Computed values

PBEsol ΔSCF on r2SCAN+rVV10 geometries gives a surface O atom (bonded to 2 Ga, and to Hf of the adsorbate; 1.4 Å below the adsorbate-free surface's top heavy atom) beside the adsorbed product of the step O-Hf(NEtMe)3* + H2O → O-Hf(NEtMe)2(OH)* + HNEtMe (earlier: Hf(NEtMe)4 binds at O-H and loses NEtMe as HNEtMe) on am-InGaZnO₄ with a surface OH concentration of 6.9 per nm² (at a coverage of 0.86/nm²) (remark: its lab check passed, but had no case like this; one small patch, and a learned potential made the glass; the surface is metastable, as it has a lower form; the product may have lower forms) an O 1s core-level binding energy (CLBE, from the surface's pre-adsorption vacuum level, aligned to one measured peak) of 535.13 eV and a ΔBE(O 1s) vs. the substrate peak of 0.48 eV.
PBEsol on r2SCAN+rVV10 geometries gives a free-standing (001) film of 8 cation layers cut from polar orthorhombic (Pca21) ZrO2 (polar axis c, with 2 H2O taken up on each face per 27 Å² cell, faces named by its polarization as cut) (remark: not checked against measurements; the film left that phase as it relaxed, and what it became depends on the search; sensitive to the arrangement of H) a vacuum level step across the film (positive-polarization side minus negative-polarization side) of 0.00 eV.
HSE06 on r2SCAN geometries gives a Ga atom (bonded to 4 O; 3.66 Å from the defect) at an O vacancy holding one H (charge -1; as H on metal; the missing O was bonded to 1 Ga and 3 Zn; nearest metals Zn at 1.9 Å, Zn at 2.0 Å, Ga at 2.1 Å, Zn at 2.7 Å and Ga at 2.8 Å) in amorphous In-Ga-Zn oxide (In:Ga:Zn = 1:3:6) (remark: such values missed their lab check; a learned potential made the glass; metals trap two of the electrons, and in HSE06 such forms are almost never as stable as charge +1) a C_Q (e²qQ/h) of ⁷¹Ga of 15.8 MHz.
r2SCAN ΔSCF on r2SCAN+rVV10 geometries predicts that a surface O atom (bonded to H and Si, and to Ta of the adsorbate; 3.4 Å below the adsorbate-free surface's top heavy atom) beside intact adsorbed TaF5 on SiO₂(101) (α-cristobalite, OSiMe3: 2.4 nm⁻², OH: 2.4 nm⁻²) (at a coverage of 0.61/nm²) (remark: its lab check passed, but had no case like this; one of several forms of this termination) has an O 1s core-level binding energy (CLBE, from the surface's pre-adsorption vacuum level, aligned to one measured peak) of 539.29 eV, a ΔBE(O 1s) vs. the substrate peak of 2.02 eV, an O 1s initial-state shift vs. the substrate line of 1.80 eV and an O 1s core-level shift from the substrate line (final-state part only) of 0.22 eV.
RPBE//rev-vdW-DF2 predicts that CO dissociation to C* + O* on Si-terminated NiSi₂(111) at 15.6 nm⁻² Si precoverage (1.15 nm² of surface per periodic cell) (remark: the barrier may be too high, as the path starts above the reactants' lowest state; the surface itself rearranges) has an Ea from the adsorbed reactant of 1.55 eV and an apparent activation energy relative to the gas-phase reactant of 1.65 eV.
r2SCAN on HSE06 geometries gives substitutional strontium on the aluminum site (SrAl) in wurtzite aluminum nitride (P6₃mc) (charge +2, spin 3/2, about Cs symmetry, nucleus: N with 4 Al at 1.85 to 1.91 Å, 2.78 Å from the atom with the most spin, mean of 2 alike) (remark: the ground state is unsure; in a test radical the isotropic part was over 25% off the all-electron value) a ¹⁴N isotropic hyperfine coupling constant of 1.76 MHz and a ¹⁴N dipolar HFCC A_dip (A∥ = A_iso + 2A_dip) of 1.23 MHz.
r2SCAN-D4/SMD//B3LYP-D4 predicts that OH⁻-induced Si–Si cleavage of Si(SiH₃)₃-SiH₃ in water (cluster model for Si) (3 additional explicit water molecules, 1 M etchant, associative mechanism) (remark: this method missed its lab check; the change with temperature is unreliable) has a log10 of the Eyring rate constant per bond (s⁻¹) at 80 °C and 1 M etchant of 3.3.
PBEsol ΔSCF on r2SCAN+rVV10 geometries gives a C atom (in C5HF6O2; bonded to 3 F and C; one of 2 alike) of reacted hexafluoroacetylacetone (enol) (split into C5HF6O2 (on Cu) and H (on O)) on bare Cu₂O(111) surface (at a coverage of 0.81/nm²) (remark: not checked against measurements; another termination may be more stable; the surface is metastable, as it has a lower form; includes a rearrangement of the slab; other products may be lower; less sure, as electrons probably drifted into a level that the hole pulls down) a C 1s binding energy shift referenced to gas-phase 1,1,1,5,5,5-hexafluoro-2,4-pentanedione (C bonded to 3 F and C), mean over 2 such atoms of -1.62 eV.
HSE06 on r2SCAN geometries gives a Ga atom (bonded to 5 O; 3.65 Å from the defect) at an O vacancy holding one H (charge +1; as H on metal; the missing O was bonded to 3 Ga; nearest metals Ga at 1.5 Å, Ga at 1.9 Å, Ga at 3.4 Å, Ga at 3.6 Å and Ga at 3.6 Å) in amorphous InGaO_x (In/Ga = 1/5) (remark: such values missed their lab check; a learned potential made the glass; includes a lasting rearrangement of the glass) a C_Q (e²qQ/h) of ⁷¹Ga of 18.0 MHz.
PBEsol on r2SCAN+rVV10 geometries predicts that In/F co-doped SrHfO₃ perovskite (1 In replacing Hf and 1 F replacing O per 8 f.u.) (most favorable arrangement found, cell and ions relaxed, space group P1, referred to pseudo-cubic axes a ≤ b ≤ c) (remark: not checked against measurements) has a mean F Born charge Z* parallel to a of -1.33 e, a site-averaged b-axis Born effective charge of fluorine of -1.23 e and a Born effective charge along c averaged over all F ions of -2.30 e.
r2SCAN meta-GGA gives an O atom (bonded to 2 In, 1 Ga and 1 Zn; 3.04 Å from the defect) at an O vacancy (charge 0; the missing O was bonded to 1 In and 2 Ga; nearest metals In at 1.4 Å, Ga at 1.8 Å, Ga at 2.3 Å, In at 3.5 Å and In at 3.5 Å) in amorphous oxide with a metal composition of In:Ga:Zn = 3:1:1 (remark: not checked against measurements; a learned potential made the glass; it may ionize in a larger cell; with the core hole its sign may differ) a ΔEB(O 1s, initial state) with respect to the pristine-film O average of -0.39 eV and an initial-state contribution to the O 1s binding energy shift, referenced to the same atom with no defect present of -0.01 eV.
HSE06 on r2SCAN geometries predicts that a Ga atom (bonded to 4 O; 3.41 Å from the defect) at an O vacancy holding two H (charge +2; as one H on metal and a hydroxyl; the missing O was bonded to 2 Ga and 1 Zn; nearest metals Ga at 1.8 Å, Ga at 2.1 Å, Zn at 2.5 Å, Ga at 2.9 Å and Ga at 3.1 Å) in amorphous Ga-Zn oxide (Ga:Zn = 5:1) (remark: such values missed their lab check; a learned potential made the glass; the sign means little, as η is near 1) has a C_Q (e²qQ/h) of ⁷¹Ga of -24.0 MHz.
r2SCAN + T-matrix gives substitutional niobium on the carbon site (NbC) in 4H-silicon carbide (4H polytype, Nb displaced from the quasi-cubic C site, q = +1) (remark: not checked against measurements; the defect's scattering is probably a little low; a charged defect's resonance can depend on the cell's size) a lowest phonon scattering resonance frequency (sharp or broad) from phase-shift analysis of 4.0 THz.
transition-state theory with Eckart tunneling on r2SCAN-D4//ωB97X-D3(BJ) gives the gas-phase reaction HN(CH3)2 + SiCl(OSiH3)3 → HCl + Si(OSiH3)3(N(CH3)2) (second reactant: a molecular model of a chloride; surface modeled: silica) (remark: not checked against measurements; overstated, as the saddle lies below the reactants) a log10 of the high-pressure-limit rate constant (cm³ molecule⁻¹ s⁻¹) at 100 °C of -18.1, a log10 of the high-pressure-limit rate constant (cm³ molecule⁻¹ s⁻¹) at 200 °C of -17.7, a log10 of the high-pressure-limit rate constant (cm³ molecule⁻¹ s⁻¹) at 300 °C of -17.4 and a log10 of the high-pressure-limit rate constant (cm³ molecule⁻¹ s⁻¹) at 400 °C of -17.2.
DD-PBE0 on HSE06 geometries gives Cl on O's site next to Zr on Al's site in α-Al2O3 (R-3c) (charge 0, spin 1, about C1 symmetry, nucleus: Zr with 5 O at 2.11 to 2.31 Å and 1 Cl at 2.35 Å, part of the defect and with the most spin) (remark: not checked against measurements; the ground state is unsure) a quadrupole interaction constant eQV_zz/h for zirconium-91 of 53.2 MHz.
RPBE//rev-vdW-DF2 gives the reaction IrCp(CO)2* → Ir(cyclo[CCHCHCHCH])(CO)2* + H* on Ir(100) (remark: it probably has a faster way to split) an apparent activation energy relative to the gas-phase reactant of -1.79 eV.